First-principles data

[r2SCAN on HSE06 geometries] AlN, Si-on-Al substitution adjacent to a Ti-on-Al substitution, charge -1, spin 3/2, about C1 symmetry, nucleus: N with 4 Al at 1.85 to 1.91 Å, 3.51 Å from the atom with the most spin: quadrupole coupling eQVzz/h of ¹⁴N = -0.16 MHz, net spin on the atom (in its Voronoi cell) = 0.083 electrons
[r2SCAN on HSE06 geometries] GaN, Rh interstitial, charge 0, spin 1/2, about C1 symmetry, nucleus: N with 4 Ga at 1.91 to 2.12 Å and 1 Rh at 2.29 Å, 2.29 Å from the atom with the most spin: quadrupole coupling eQVzz/h of ¹⁴N = 0.92 MHz, net spin on the atom (in its Voronoi cell) = 0.070 electrons
[PBEsol on HSE06 geometries] h-BN (P63/mmc), B-on-N antisite adjacent to a N-on-B antisite, at the measured lattice, charge +1, spin 1/2, about Cs symmetry, nucleus: N with 1 N at 1.34 Å and 2 B at 1.45 to 1.54 Å, with the most spin (remark: the sign means little, as η is near 1): quadrupole coupling eQVzz/h of ¹⁴N = 3.10 MHz